Calculations on Cu2GeTe2Se [Imm2] with the Boltzmann equation for a metal (on r2SCAN's electron-phonon coupling, with PBEsol's spin-orbit correction) yield an electronic mean free path ℓ at T = 300 K from r²SCAN, with any spin–orbit coupling correction included of 10.8 nm, a phonon contribution to the electrical resistivity at 300 K at the r2SCAN level, with any spin-orbit coupling (SOC) correction included of 82.38 μΩ cm, a 300 K resistivity of 8-nm-wide square nanowires from r2SCAN, corrected for spin-orbit interaction where applicable of 106.1 μΩ cm, an electron Drude lifetime τD at T = 300 K from r2SCAN, with spin–orbit correction if any of 25.5 fs, a resistivity anisotropy ρ_max/ρ_min (r2SCAN, with any spin-orbit correction) of 2.22 and a phonon-limited resistivity at 300 K along the most conductive direction (r2SCAN, with any spin-orbit correction) of 55.40 μΩ cm.

With DFT (r2SCAN), we obtain for the (20-1) surface of Sr2Al2Si3 [C2/m] a γ_surf of 0.91 J m⁻².

Calculations on YVO2(SeO3)2 [P21/c] with strained cells' stresses (r2SCAN) yield a P-wave modulus (AMSET input) of 58 GPa.

Calculations on NbWNi₆ [P4/mmm, No. 123] with DFT (r2SCAN) yield a calculated band gap of 0.00 eV.